Computed values

rVV10 predicts that SnV2ZrSe8 in P2/m, monoclinic has a lattice constant a of 6.553 Å, a lattice constant b of 3.646 Å and a lattice constant c of 12.06 Å.
SOGGA gives ordered CoPTe0.75Se0.25 in Pc, monoclinic (remark: doubtful: the gap is so narrow that the bands may be inverted) an electron effective mass of 1.44 electron masses.
HSE predicts that a neutral vacant N site (Vac_N) (next to 6 Nb) in Nb3ZrN4 in P-6m2, hexagonal (relative to the pure elements, supercell of 32 atoms) (remark: doubtful: it includes the strain energy of another functional's geometry) has a formation energy of 3.30 eV.
vdW-DF3-opt1 predicts that a (110) film of Ru2Rh2NiAl5 (about 8 Å thick) has a calculated band gap of 0.00 eV.
r²SCAN gives substitutional Si on the In site (Si_In) in InSr3O in Pm-3m, cubic (1 in every 7 substituted) a substitution energy of 0.04 eV.
HSE gives neutral Cu in an interstitial position (Cu_i) in Rb2As3 in Fmmm, orthorhombic (30-atom supercell) a calculated widest gap near the Fermi level of 0.443 eV and a calculated gap between filled and empty levels of 0.000 eV.
GGA-PBEsol predicts that the Ag2ThBa2Se5(100) surface in C2/m, monoclinic (thickness t = 6.3 Å) has an electron affinity of 3.24 eV.
GGA-PBEsol predicts that a neutral vacant Ge site (Vac_Ge) (next to 1 Ge, 2 Si and 1 Sn) in Sn5Ge3Si4 in P1, triclinic (relative to the pure elements, supercell of 24 atoms) (remark: doubtful) has a formation energy of 1.18 eV.